According to r²SCAN, Ta substituting for Hf (site 2 of 2) in Hf3Ti2N5 (I4/mmm) (1 in 15) (remark: doubtful) has a substitution energy of 1.53 eV.